Computed values

We ran PBEsol + Landauer transport on the asymmetric 46.4° grain boundary (12 -11 5)/(16 -3 -5) (Σ29) in L12 Al3Sc (remark: the same calculation in r2SCAN missed its lab check on pure metals' clean boundaries) and found that its specific resistance (resistance × area) is 1.82 fΩ m², its R̄ (incident from (12 1̄1 5) grain) is 50.5 %, its R̄ (incident from (16 3̄ 5̄) grain) is 51.7 % and its G/A (Landauer) is 0.2810 ×10¹⁵ S/m². We ran LAK + Landauer transport on the MnP-type NiSi(010) / 4 atomic planes of bcc Mo(110) / MnP-type NiSi(010) junction (bottom-up layer order, 3:13:3 surface meshes in the common cell, largest strain 3.3%, in-plane misorientation of close-packed rows 1° between layers 1 and 2 and 1° between layers 2 and 3) (remark: the same calculation in r2SCAN missed its lab check on sharp joins of pure metals; an idealized interface; a lower structure may exist) and found that its specific resistance (resistance × area) is 2.96 fΩ m², its mean probability of electron backscattering at the interface is 63.1 % and its G/A (Landauer) is 0.2131 ×10¹⁵ S/m². We ran r2SCAN + Landauer transport on the Σ35 (513)[11-2] symmetric tilt grain boundary in fcc Ir (remark: this method missed its lab check) and found that its specific resistance (resistance × area) is 0.514 fΩ m², its mean probability of electron backscattering at the interface is 51.1 % and its G/A (Landauer) is 0.9944 ×10¹⁵ S/m². When the Σ13 (320)[001] symmetric tilt grain boundary in rock-salt TiC is calculated with r2SCAN + Landauer transport (remark: this method missed its lab check on pure metals' clean boundaries), the specific resistance (resistance × area) is 6.96 fΩ m², the mean probability of electron backscattering at the interface is 69.0 % and the G/A (Landauer) is 0.09909 ×10¹⁵ S/m². We ran r2SCAN + Landauer transport on the fcc Al(111) / Al-terminated θ-CuAl2(110) junction (bottom-up layer order, 3:1 surface-cell ratio, up to 1% applied strain, close-packed rows parallel) (remark: this method missed its lab check on sharp joins of pure metals; an idealized interface) and found that its specific resistance (resistance × area) is 0.650 fΩ m², its mean reflection coefficient for electrons arriving from the bottom Al layer is 54.7 %, its mean electron reflection probability, upper CuAl₂ side is 28.5 % and its G/A (Landauer) is 0.6393 ×10¹⁵ S/m². We ran r2SCAN + Landauer transport on the N-decorated interface (11.4 N/nm²) between two Si-terminated fluorite CoSi₂(111) crystals (sequence given from the bottom, parallel close-packed rows, twinned leads) (remark: this method missed its lab check on sharp joins of pure metals; an idealized interface; a lower structure may exist) and found that its specific resistance (resistance × area) is 10.1 fΩ m², its mean probability of electron backscattering at the interface is 89.3 % and its G/A (Landauer) is 0.08861 ×10¹⁵ S/m². When the Σ97 (940)[001] symmetric tilt grain boundary in fcc Cu is calculated with LAK + Landauer transport (remark: the same calculation in r2SCAN missed its lab check), the specific resistance (resistance × area) is 0.153 fΩ m², the mean probability of electron backscattering at the interface is 15.0 % and the G/A (Landauer) is 0.9792 ×10¹⁵ S/m². When the fcc Cu(111)/hcp Re(0001)/fcc Cu(111) junction with 4 atomic layers of Re (bottom layer first, near-coincidence cell with 16, 13 and 16 surface unit cells, strain no more than 1.1%, twist angles between neighbouring crystals' close-packed directions θ1 = 14°, θ2 = 14°, parallel lead orientations (no twin)) is calculated with r2SCAN + Landauer transport (remark: this method missed its lab check on sharp joins of pure metals; an idealized interface), the specific resistance (resistance × area) is 2.40 fΩ m², the mean probability of electron backscattering at the interface is 72.9 % and the G/A (Landauer) is 0.3031 ×10¹⁵ S/m². We ran PBEsol + Landauer transport on the Σ85 (920)[001] symmetric tilt grain boundary in fcc Rh (remark: the same calculation in r2SCAN missed its lab check) and found that its specific resistance (resistance × area) is 0.378 fΩ m², its mean probability of electron backscattering at the interface is 47.1 % and its G/A (Landauer) is 1.246 ×10¹⁵ S/m². When the bcc Mo(110) / Al-terminated Cmmm Al2Ti(001) junction (lower crystal first, 14:4 ratio of surface cells, max. strain 2.4%, 5° between close-packed directions of adjacent crystals) is calculated with PBEsol + Landauer transport (remark: the same calculation in r2SCAN missed its lab check on sharp joins of pure metals; an idealized interface), the specific resistance (resistance × area) is 3.67 fΩ m², the mean reflection coefficient for electrons arriving from the bottom Mo layer is 85.2 %, the mean electron reflection probability, upper Al₂Ti side is 46.7 % and the G/A (Landauer) is 0.1794 ×10¹⁵ S/m². We ran r2SCAN + Landauer transport on the asymmetric (5 1̄ 2)/(2 1̄ 1̄) GB with 42° misorientation in MnP-type RhSi (remark: this method missed its lab check on pure metals' clean boundaries; a lower structure may exist; may not be converged; sensitive to the cell, as the crystal has few channels) and found that its specific resistance (resistance × area) is 7.70 fΩ m², its R̄ (incident from (5 1̄ 2) grain) is 58.0 %, its R̄ (incident from (2 1̄ 1̄) grain) is 68.2 % and its G/A (Landauer) is 0.08198 ×10¹⁵ S/m². When the fcc-Cu(111)/melt-quenched-W₂B/fcc-Cu(111) stack with a barrier of about 10 Å (selected as lowest-energy of 3 small samples, stacking from the bottom, close-packed rows parallel, aligned leads) is calculated with r2SCAN + Landauer transport (remark: this method missed its lab check on sharp joins of pure metals; a learned potential made the glass; the film has reacted with the leads), the specific resistance (resistance × area) is 2.28 fΩ m², the mean probability of electron backscattering at the interface is 71.8 % and the G/A (Landauer) is 0.3149 ×10¹⁵ S/m².